{"formula": "TaCr2", "sg": "Fd-3m, cubic", "case": "Li replacing Cr, 25% Li substitution", "xc": "r2SCAN meta-GGA", "unit cell dimension a [Å]": 6.868, "doped-site bond distance d_avg, averaged over the 6 nearest neighbours [Å]": 2.487, "volume change per atom [%]": -1.458}
{"formula": "CaV2O4", "sg": "Cmcm, orthorhombic", "case": "Ni replacing vanadium, sublattice concentration 1/12", "xc": "r2SCAN meta-GGA", "remark": "doubtful", "unit cell dimension a [Å]": 3.034, "unit-cell edge length b [Å]": 9.730, "length of lattice vector c [Å]": 9.944, "doped-site bond distance d_avg, averaged over the 6 nearest neighbours [Å]": 2.097, "volume change per atom [%]": -0.481}
{"formula": "MgTeO4", "sg": "F-43m, cubic", "xc": "r2SCAN meta-GGA", "unit cell dimension a [Å]": 8.572, "ρ_calc [g cm⁻³]": 2.277, "average nearest-neighbor distance [Å]": 1.816, "mean separation ⟨d⟩ between tellurium and its 4 closest neighbors [Å]": 1.795}
{"formula": "AgPd2AuO4", "sg": "P2/m, monoclinic", "xc": "r2SCAN meta-GGA", "unit cell dimension a [Å]": 6.329, "unit-cell edge length b [Å]": 3.030, "length of lattice vector c [Å]": 6.331}
{"formula": "Ca2IrZn6", "sg": "P-3m1", "xc": "r2SCAN meta-GGA", "unit cell dimension a [Å]": 5.538, "length of lattice vector c [Å]": 6.026, "ρ_calc [g cm⁻³]": 6.897, "average nearest-neighbor distance [Å]": 2.692, "closest atom–atom distance [Å]": 2.596}
{"formula": "W3Al", "sg": "Pm-3n, cubic", "case": "Cd replacing Al, sublattice concentration 1/8", "xc": "r2SCAN meta-GGA", "unit cell dimension a [Å]": 4.992, "doped-site bond distance d_avg, averaged over the 12 nearest neighbours [Å]": 2.832, "volume change per atom [%]": 0.877}
{"formula": "Ti4MoC4N", "sg": "R-3m", "case": "O substituting for N, 1 in 4", "xc": "r2SCAN meta-GGA", "unit cell dimension a [Å]": 3.047, "length of lattice vector c [Å]": 37.44, "doped-site bond distance d_avg, averaged over the 6 nearest neighbours [Å]": 2.202, "volume change per atom [%]": 0.178}
{"formula": "Pt6Ga8Ge", "sg": "R-3, rhombohedral", "xc": "r2SCAN meta-GGA", "unit cell dimension a [Å]": 7.348, "length of lattice vector c [Å]": 15.88}
{"formula": "ScMnF5", "sg": "C2/c", "case": "Sb substituting for Mn, 1 in 4", "xc": "HSE06 hybrid DFT", "unit cell dimension a [Å]": 9.020, "unit-cell edge length b [Å]": 6.726, "length of lattice vector c [Å]": 7.947, "doped-site bond distance d_avg, averaged over the 4 nearest neighbours [Å]": 2.238, "volume change per atom [%]": 7.010}
{"formula": "La3CoBi", "sg": "R-3m, rhombohedral", "case": "Ru replacing Co, sublattice concentration 1/7", "xc": "r2SCAN meta-GGA", "unit cell dimension a [Å]": 7.547, "length of lattice vector c [Å]": 9.239, "doped-site bond distance d_avg, averaged over the 6 nearest neighbours [Å]": 2.726, "volume change per atom [%]": 1.202}
{"formula": "LaNi2In", "sg": "P63/mmc, hexagonal", "case": "Y replacing La, sublattice concentration 1/8", "xc": "r2SCAN meta-GGA", "unit cell dimension a [Å]": 4.435, "length of lattice vector c [Å]": 9.287, "doped-site bond distance d_avg, averaged over the 2 nearest neighbours [Å]": 2.754, "volume change per atom [%]": -1.571}
{"formula": "Ti2Pd2GaBi", "sg": "I-42d, tetragonal", "xc": "r2SCAN meta-GGA", "unit cell dimension a [Å]": 6.145, "length of lattice vector c [Å]": 12.20, "ρ_calc [g cm⁻³]": 8.464, "average nearest-neighbor distance [Å]": 2.578, "closest atom–atom distance [Å]": 2.539}
{"formula": "Ag3InSn2", "sg": "Cmcm, orthorhombic", "xc": "r2SCAN meta-GGA", "unit cell dimension a [Å]": 11.14, "unit-cell edge length b [Å]": 8.548, "length of lattice vector c [Å]": 5.639, "ρ_calc [g cm⁻³]": 8.363, "average nearest-neighbor distance [Å]": 2.853, "closest atom–atom distance [Å]": 2.819}
{"formula": "In2GaN3", "sg": "R3, rhombohedral", "case": "Si replacing Ga (site 2 of 2), sublattice concentration 1/8", "xc": "r2SCAN meta-GGA", "unit cell dimension a [Å]": 5.913, "length of lattice vector c [Å]": 16.68, "doped-site bond distance d_avg, averaged over the 4 nearest neighbours [Å]": 1.803, "volume change per atom [%]": -0.437}
{"formula": "CaZrMn4Si4", "sg": "P4/mmm, tetragonal", "xc": "r2SCAN meta-GGA", "unit cell dimension a [Å]": 3.819, "length of lattice vector c [Å]": 10.52}
{"formula": "TiPd3", "sg": "I4/mmm", "case": "Cu substituting for Pd (site 2 of 2), 1 in 24", "xc": "r2SCAN meta-GGA", "unit cell dimension a [Å]": 3.876, "length of lattice vector c [Å]": 7.850, "doped-site bond distance d_avg, averaged over the 12 nearest neighbours [Å]": 2.727, "volume change per atom [%]": -0.627}
{"formula": "alpha-Ga2O3", "xc": "HSE06 hybrid DFT", "unit cell dimension a [Å]": 4.981, "length of lattice vector c [Å]": 13.44, "ρ_calc [g cm⁻³]": 6.466, "average nearest-neighbor distance [Å]": 1.925, "closest atom–atom distance [Å]": 1.925, "observed": "a = 4.98, c = 13.49 Å (corundum type), density = 6.48 g/cm³ (α, 293 K)"}
{"formula": "Ti6Ir7Al16", "sg": "Fm-3m, cubic", "case": "As replacing Al (13-fold site), sublattice concentration 1/16", "xc": "r2SCAN meta-GGA", "unit cell dimension a [Å]": 12.09, "doped-site bond distance d_avg, averaged over the 13 nearest neighbours [Å]": 2.874, "volume change per atom [%]": 0.350}
{"formula": "Cs2ZnSnTe4", "sg": "I-42m, tetragonal", "xc": "HSE06 hybrid DFT", "unit cell dimension a [Å]": 9.261, "length of lattice vector c [Å]": 7.386, "ρ_calc [g cm⁻³]": 5.034, "average nearest-neighbor distance [Å]": 2.979, "closest atom–atom distance [Å]": 2.736}
{"formula": "LaYSc6", "sg": "P-6m2, hexagonal", "case": "Zr replacing Sc (site 2 of 2), 16.7% Zr substitution", "xc": "r2SCAN meta-GGA", "unit cell dimension a [Å]": 6.843, "length of lattice vector c [Å]": 5.319, "doped-site bond distance d_avg, averaged over the 12 nearest neighbours [Å]": 3.354, "volume change per atom [%]": -1.328}
{"formula": "Zr2InC", "sg": "R-3m, rhombohedral", "case": "Mg replacing In, sublattice concentration 1/7", "xc": "r2SCAN meta-GGA", "unit cell dimension a [Å]": 3.355, "length of lattice vector c [Å]": 22.66, "doped-site bond distance d_avg, averaged over the 12 nearest neighbours [Å]": 3.265, "volume change per atom [%]": 0.190}
{"formula": "BeHg6Te7", "sg": "R3, rhombohedral", "case": "Ga replacing Hg (site 1 of 2), sublattice concentration 1/12", "xc": "r2SCAN meta-GGA", "unit cell dimension a [Å]": 11.98, "length of lattice vector c [Å]": 11.21, "doped-site bond distance d_avg, averaged over the 4 nearest neighbours [Å]": 2.691, "volume change per atom [%]": -0.317}
{"formula": "BaTi4S8", "sg": "R-3m, rhombohedral", "case": "Se replacing S (site 1 of 2), 12.5% Se substitution", "xc": "r2SCAN meta-GGA", "unit cell dimension a [Å]": 6.920, "length of lattice vector c [Å]": 22.76, "doped-site bond distance d_avg, averaged over the 3 nearest neighbours [Å]": 2.574, "volume change per atom [%]": 0.597}
{"formula": "ordered Mg0.5Hg0.5Se", "sg": "I-42d, tetragonal", "case": "Ag replacing Mg, sublattice concentration 1/10", "xc": "r2SCAN meta-GGA", "unit cell dimension a [Å]": 6.048, "length of lattice vector c [Å]": 12.18, "doped-site bond distance d_avg, averaged over the 4 nearest neighbours [Å]": 2.609, "volume change per atom [%]": 0.099}